KTlO in C2/m / PBEsol / min. Tl–1NN distance: 2.347 Å / maximum first-shell bond length around thallium: 2.423 Å